Simulation summary

[r2SCAN+D3(BJ)] HfSTe (P2/m): mean spacing of the layers = 6.514 Å
[r2SCAN] Ga2PdPt3Y2 (P3m1), Va_Y^0 defect (next to 6 Ga, 1 Pd and 7 Pt), 32 atoms/cell: density of states within about 0.4 eV of the Fermi level = 0.445 states/eV per atom
[r2SCAN+D4] GaLiAs2O7 (C2), Ga_i^0 defect, 33-atom supercell, elemental reference states: defect formation energy = 2.11 eV
[PET-OMAD-S (machine-learned potential)] WTi5Ge2Si2 (Cmmm), (100)-oriented surface, thickness t = 3.5 Å: surface energy = 1.96 J/m2